Computed values

A 2D sheet of rhombohedral molybdenum disulphide (2 layers) was studied in r2SCAN+D3(BJ), where its mean electron mass equals 0.44 m_e. Within LDA, Na2TaNbO6 (space group C2) (remark: doubtful) is found to have a mean electron mass of 2.25 m_e. Within GGA-PBEsol, Al5GaN4P2 (space group P31m) is found to have a mean electron mass of 0.21 m_e. Within r²SCAN, Al4HfO10Zr (space group Amm2) is found to have a mean electron mass of 1.62 m_e. A 2D sheet of CdCl2 (cadmium chloride) (space group R-3m) (5 layers) was studied in PBE+D3(BJ), where its mean electron mass equals 0.38 m_e. Within r2SCAN+D3(BJ), a 2D sheet of α-magnesium chloride (space group R-3m) (1 layer) is found to have a mean electron mass of 0.41 m_e. Within GGA-PBE, GeSi4Sn (space group Imm2) is found to have a mean electron mass of 0.25 m_e. A 2D sheet of I-copper tungsten sulfide (1 layer) was studied in PBE+D3(BJ), where its mean electron mass equals 1.38 m_e.